MoPtS4 (P-6m2), +1.6% uniaxial strain along [11-20] by PBE+D3(BJ) → density of states within about 0.2 eV of the Fermi level 0.530 states/eV per atom, energy relative to the unstrained cell 1.405 meV/atom, uniaxial stress, positive in tension 1.740 GPa